DFT-r2SCAN run on InGaZnO4 with an amorphous structure, Zn atom (bonded to 4 O at 1.92 to 2.02 Å), defect-free, melt-quenched sample 8 (remark: such values missed their lab check; a learned potential made the glass) finished: C_Q(⁶⁷Zn) = 18.7 MHz, asymmetry parameter of the nuclear quadrupole interaction = 0.49